Calculated properties

Ba2Cu2HfSe5 (C2/m, monoclinic); HISS; volume per atom 25.3 Å³ per atom
Bi4Se3O4 (Amm2), -2.4% biaxial strain in the (010) plane; SevenNet-0 (machine-learned potential); volume per atom 19.7 Å³ per atom
MoW3 (P2/m, monoclinic); MACE-MPA-0 (machine-learned potential); volume per atom 15.9 Å³ per atom
Au2GeS2Se2Sr (C2, monoclinic); HISS; volume per atom 26.6 Å³ per atom
Al4AsP3 (P-4m2, tetragonal), -0.8% uniaxial strain along [100]; revTPSS; volume per atom 21.1 Å³ per atom
InB4NAs4 (R3m), -2.4% biaxial strain in the (10-10) plane; r2SCAN; volume per atom 13.6 Å³ per atom
Cu2STe2 (C2/m, monoclinic); r2SCAN; volume per atom 22.6 Å³ per atom
NSc2 (P6_3mc, hexagonal); HSE06; volume per atom 16.0 Å³ per atom